First-principles data

amorphous SiO2 with 4.1 F per nm², reaction F* + MoCl5 → Cl* + MoFCl4, 1.45 nm² cell / HSE06-D3(BJ)//r²SCAN+rVV10 (remark: r2SCAN+rVV10 missed its lab check on barriers; one patch of a glass that a learned potential made; the slab has a lower form) / activation barrier (from the adsorbed state) 1.34 eV / transition-state energy (relative to the separated reactants) 0.45 eV
(2×1) Si(100) with F on every dimer atom, one each, etch step (*Ge)2(*SiF)SiF + HF(g) → (*Ge)2SiF2 + *SiHF (HF breaking the Si-Si dimer bond; Ge in place of two of the site's Si neighbours), in-plane supercell area: 1.18 nm2 / HSE06-D3(BJ)//r²SCAN+rVV10 (remark: r2SCAN+rVV10 missed its lab check on barriers) / activation barrier (from the adsorbed state) 1.52 eV / transition-state energy (relative to the separated reactants) 1.30 eV / reverse barrier 2.72 eV / overall barrier (largest rise from any state to a later one) 1.52 eV